Calculated properties

MnFeIr2Co2Ga2 [P-4m2] by PET-OMat-S (machine-learned potential) -> formation energy from the elements -0.27 eV per atom
calcium pyrosulfate [P-1, No. 2] by r²SCAN (remark: doubtful: it includes the strain energy of another functional's geometry) -> formation energy from the elements -1.97 eV per atom
LiHgPS4 [I-4, No. 82] by PET-MAD-S 1.6+D3(BJ) (machine-learned potential) -> formation energy from the elements -0.66 eV per atom
Pb4CdSeTe4 [I4/mmm, No. 139] by WC -> formation energy from the elements -0.37 eV per atom
Zr2MoSi2 [P4/mbm] by r²SCAN -> formation energy from the elements -0.85 eV per atom
C6H6Te6 [P21/c] by optPBE-vdW (remark: doubtful: it includes the strain energy of another functional's geometry) -> formation energy from the elements 0.31 eV per atom
PtPdSi2 [Fm-3m, No. 225] by TM -> formation energy from the elements -0.38 eV per atom
TaMo3S8 [Imm2, No. 44] by r2SCAN-L (remark: doubtful: it includes the strain energy of another functional's geometry) -> formation energy from the elements -1.03 eV per atom
SrCd2F6 [C2/m, No. 12] by PBEsol+D3(BJ) (remark: doubtful: it includes the strain energy of another functional's geometry) -> formation energy from the elements -2.70 eV per atom
HfVSe2Te2 [P3m1, No. 156] by rev-vdW-DF2 -> formation energy from the elements -0.76 eV per atom
CsAgAu2Se2 [C2/m] by r²SCAN -> formation energy from the elements -0.55 eV per atom
CsCoBr3 [Pm-3m, No. 221] by SCAN (remark: not the ground state; doubtful: it includes the strain energy of another functional's geometry) -> formation energy from the elements -1.21 eV per atom
BaSrAl4O8 [P-31m] by WC (remark: doubtful: it includes the strain energy of another functional's geometry) -> formation energy from the elements -3.07 eV per atom
RbRuO3 [R-3m, No. 166] by SevenNet-l3i5 (machine-learned potential) -> formation energy from the elements -1.13 eV per atom
Cs4RhO4 [C2/m, No. 12] by LDA (remark: doubtful: it includes the strain energy of another functional's geometry) -> formation energy from the elements -1.54 eV per atom
Sc4Ir3Pd [Cmmm, No. 65] by LDA (remark: doubtful: it includes the strain energy of another functional's geometry) -> formation energy from the elements -1.03 eV per atom